DFT results

compound  system  theory  remark  result
methyl-terminated amorphous SiO₂ with residual OH (2.8 Si-CH₃ and 1.4 OH per nm²), a model of SiOCH  reaction [CH3O3S]* + Ru(EtCp)2 → EtCp* + [CH3O3S]Ru(EtCp) (Ru(EtCp)2 = bis(ethylcyclopentadienyl)ruthenium) at a full inhibitor layer of methanesulfonic acid (bound by MeSO3H + OH* → CH3SO3* + H2O; 0.7 per nm²), A = 1.45 nm², P = 10 Pa  transition-state theory on HSE06-D3(BJ)//r2SCAN+rVV10  not checked against measurements; a higher saddle may lie on the way; from a constrained structure, not a true saddle; one patch of a glass that a learned potential made; the slab may have a lower form; with estimated vibrations  log10 of net reaction events per site per second at 150 °C, disregarding competing reactions -43.4; log10 of net reaction events per site per second at 250 °C, disregarding competing reactions -35.3; log10 of net reaction events per site per second at 350 °C, disregarding competing reactions -29.8
Ru(0001)-(2×2) with 0.25 ML of O in hcp sites  Al atom (bonded to 3 C, and to O of the surface) of intact adsorbed AlEt3, adsorbed at an areal density of 0.99/nm²  r2SCAN on r2SCAN+rVV10 geometries  -  Al Bader charge (ground state) 2.30 e; final-state Bader charge of Al, including the core-hole charge 2.40 e; number of electrons gained by the adsorbate on core-hole formation from Bader analysis, which overestimates the charge transfer 0.44